Calculated properties

Crystal & Case & Method & Remark & Mean number of cations bound to F & ⟨d_bond⟩ of F [angstrom] & Mean net atomic charge of F from Bader analysis [e] & Mean number of cations bound to N & ⟨d_bond⟩ of N [angstrom] & Mean net atomic charge of N from Bader analysis [e] \\
\hline
substrate-free ZrO₂ film 6 cation layers thick, cut parallel to the (1̄11) plane of the monoclinic P21/c crystal & bare, doped with 1 N for O and 1 F for O per 44 Å² cell, dopants in the middle layers & r2SCAN+rVV10 & not checked against measurements & 3 & 2.210 & -0.81 & 4 & 2.120 & -1.68 \\